Compound  System  Method  Remark  Result
the gas-phase reaction SiH3(NsBu2) + H2O → SiH2(NsBu2)(OH) + H2  -  ωB97M-V//PBE0-D3(BJ)  -  reaction enthalpy ΔHr at T = 298 K -98.0 kJ/mol; G(products) − G(reactants) at 298 K and 1 bar -85 kJ/mol; G(products) − G(reactants) at 500 K and 1 bar -77 kJ/mol; G(products) − G(reactants) at 700 K and 1 bar -70 kJ/mol
the gas-phase reaction Y(OEt)3 → Y(OH)(OEt)2 + C2H4  -  r2SCAN-D4//PBE0-D3(BJ)  not checked against measurements  reaction enthalpy ΔHr at T = 298 K 64.9 kJ/mol
the gas-phase oxidative addition Ru(CH2CHCHCH2)(CO)2 + HCl → RuH(CH2CHCHCH2)Cl(CO)2  -  CCSD(T)//ωB97X-D3(BJ)  the same calculation in ωB97M-V missed its lab check on transition metals' reaction enthalpies; a species has a lower, rearranged form; the path may end in a higher isomer of the product  enthalpy change of the reaction at 298 K -98.1 kJ/mol
the gas-phase reaction Zr(NHtBu)4 → Zr(NH2)(NHtBu)3 + Me2C=CH2  -  r2SCAN-D4//PBE0-D3(BJ)  not checked against measurements  reaction enthalpy ΔHr at T = 298 K 65.4 kJ/mol
gas-phase ligand-exchange reaction WF6 + Al(C2H5)3 → W(C2H5)F5 + Al(C2H5)2F  -  r2SCAN-D4//ωB97X-D3(BJ)  not checked against measurements  enthalpy change of the reaction at 298 K -40.7 kJ/mol
gas-phase reaction SiBr2I2 → SiBrI2 + Br  -  PBE0-D3(BJ)  not checked against measurements  reaction enthalpy ΔrH at T = 298 K 342.5 kJ/mol; reaction entropy at 298 K and 1 bar 148 J/(mol K)
gas-phase reaction CH2F2 → CHF2 + H  -  PBE0-D3(BJ)  not checked against measurements  reaction enthalpy ΔrH at T = 298 K 405.1 kJ/mol; reaction entropy at 298 K and 1 bar 124 J/(mol K)
gas-phase ligand-exchange reaction InCl3 + Zn(C2H5)2 → In(C2H5)Cl2 + Zn(C2H5)Cl  -  CCSD(T)//ωB97X-D3(BJ)  not checked against measurements  enthalpy change of the reaction at 298 K -64.9 kJ/mol
gas-phase reaction Si2Cl6 + HF → Si(SiCl3)FCl2 + HCl  -  ωB97M(2)//PBE0-D3(BJ)  -  reaction enthalpy ΔHr at T = 298 K -43.0 kJ/mol
gas-phase reaction SiMeCl3 + NH3 → SiMeCl2(NH2) + HCl  -  ωB97M-V//PBE0-D3(BJ)  -  reaction enthalpy ΔHr at T = 298 K 25.9 kJ/mol; G(products) − G(reactants) at 298 K and 1 bar 22 kJ/mol; G(products) − G(reactants) at 500 K and 1 bar 19 kJ/mol; G(products) − G(reactants) at 700 K and 1 bar 15 kJ/mol
the gas-phase reaction BiH2Ph → BiH + C6H6  -  PBE0-D3(BJ)  not checked against measurements; spin-orbit coupling is treated only roughly  reaction enthalpy ΔHr at T = 298 K -21.0 kJ/mol; reaction entropy at 298 K and 1 bar 106 J/(mol K)
gas-phase ligand-exchange reaction AlF3 + Al(CH3)2Cl → AlClF2 + Al(CH3)2F  -  PBE0-D3(BJ)//ωB97X-D3(BJ)  not checked against measurements  enthalpy change of the reaction at 298 K 0.5 kJ/mol
gas-phase reaction Al(CH3)3 + Si(OCH3)(OSiH3)3 → Al(CH3O)(CH3)2 + Si(CH3)(OSiH3)3  second reactant: a molecular model of a methoxy group; surface modeled: silica  PW6B95-D3(BJ)//ωB97X-D3(BJ)  not checked against measurements  enthalpy change of the reaction at 298 K -38.3 kJ/mol
the gas-phase reaction Ge2H6 + HF → GeH2(GeH3)F + H2  -  CCSD(T)//PBE0-D3(BJ)  -  reaction enthalpy ΔHr at T = 298 K -30.3 kJ/mol
the gas-phase reaction Hf(NHMe)(OMe)3 → HfH(OMe)3 + HN=CH2  -  r2SCAN-D4//PBE0-D3(BJ)  not checked against measurements  reaction enthalpy ΔHr at T = 298 K 202.7 kJ/mol
the gas-phase silylation SnCl4 + SiHCl3 → Sn(SiCl3)Cl3 + HCl  -  PW6B95-D3(BJ)//ωB97X-D3(BJ)  not checked against measurements  enthalpy change of the reaction at 298 K 45.6 kJ/mol
gas-phase reaction RuOF4 → RuF4 + O  -  r2SCAN+rVV10//PBE0-D3(BJ)  not checked against measurements  reaction enthalpy ΔrH at T = 298 K 378.5 kJ/mol
gas-phase ligand-exchange reaction TaBr5 + Al(CH3)2Cl → TaBr4Cl + Al(CH3)2Br  -  r2SCAN-D4//ωB97X-D3(BJ)  not checked against measurements  enthalpy change of the reaction at 298 K -2.7 kJ/mol
gas-phase reaction Bi(OtBu)3 + NH3 → Bi(NH2)(OtBu)2 + tBuOH  -  PBE0-D3(BJ)  not checked against measurements  reaction enthalpy ΔHr at T = 298 K 32.4 kJ/mol; reaction entropy at 298 K and 1 bar 42 J/(mol K)
gas-phase ligand exchange WOCl4 + Al(N(CH3)2)3 → WO(N(CH3)2)Cl3 + Al(N(CH3)2)2Cl  -  PW6B95-D3(BJ)//ωB97X-D3(BJ)  not checked against measurements  enthalpy change of the reaction at 298 K -104.8 kJ/mol
gas-phase reaction HfCpCl3 → HfCl3 + Cp  -  CCSD(T)//PBE0-D3(BJ)  not checked against measurements  reaction enthalpy ΔrH at T = 298 K 438.3 kJ/mol
gas-phase ligand-exchange reaction NbBr5 + SiH2Cl2 → NbBr4Cl + SiH2BrCl  -  r2SCAN-D4//ωB97X-D3(BJ)  not checked against measurements  enthalpy change of the reaction at 298 K 4.3 kJ/mol
gas-phase reaction cyclo[CH(CH2CH3)CH2CH2CH2CH2] → cyclo[CH2CH2CH2CH2CH] + C2H5  -  rev-vdW-DF2//PBE0-D3(BJ)  -  reaction enthalpy ΔrH at T = 298 K 338.1 kJ/mol
gas-phase reaction Al(CH3CH(CH2)CH3)F2 → Al(CH3CHCH2)F2 + CH3  -  ωB97M-V//PBE0-D3(BJ)  not checked against measurements  reaction enthalpy ΔrH at T = 298 K 339.9 kJ/mol
gas-phase reaction Al(NMe2)3 + HF → AlF(NMe2)2 + HNMe2  -  r2SCAN-D4//PBE0-D3(BJ)  not checked against measurements  reaction enthalpy ΔHr at T = 298 K -104.0 kJ/mol
gas-phase reaction AlFI2 → AlF + I2  -  optB88-vdW//PBE0-D3(BJ)  not checked against measurements  reaction enthalpy ΔrH at T = 298 K 292.5 kJ/mol
gas-phase reaction P(NMe2)3 + H2O → P(NMe2)2(OH) + HNMe2  -  ωB97M(2)//PBE0-D3(BJ)  not checked against measurements  reaction enthalpy ΔHr at T = 298 K -17.1 kJ/mol
gas-phase reaction Hf(NMe2)3(OEt) → HfH(NMe2)3 + MeCHO  -  r2SCAN-D4//PBE0-D3(BJ)  not checked against measurements  reaction enthalpy ΔHr at T = 298 K 231.1 kJ/mol
homogeneous gas-phase silylation step MoBr4 + SiH4 → Mo(SiH3)Br3 + HBr  -  PBE0-D3(BJ)//ωB97X-D3(BJ)  not checked against measurements  enthalpy change of the reaction at 298 K 86.8 kJ/mol
gas-phase reaction SbEt3 → SbHEt2 + C2H4  -  ωB97M-V//PBE0-D3(BJ)  not checked against measurements  reaction enthalpy ΔHr at T = 298 K 107.9 kJ/mol; G(products) − G(reactants) at 298 K and 1 bar 59 kJ/mol; G(products) − G(reactants) at 500 K and 1 bar 25 kJ/mol; G(products) − G(reactants) at 700 K and 1 bar -9 kJ/mol
gas-phase reaction BH2I → BH2 + I  -  PBE0-D3(BJ)  not checked against measurements  reaction enthalpy ΔrH at T = 298 K 359.5 kJ/mol; reaction entropy at 298 K and 1 bar 121 J/(mol K)
gas-phase reaction HfCp2Cl2 + SiH(NH2)3 → HfHCpCl2 + Si(NH2)3(cyclo[CHCHCHCHCH])  second reactant: a molecular model of a hydride on nitride; surface modeled: silicon nitride  r2SCAN-D4//ωB97X-D3(BJ)  not checked against measurements  enthalpy change of the reaction at 298 K 141.6 kJ/mol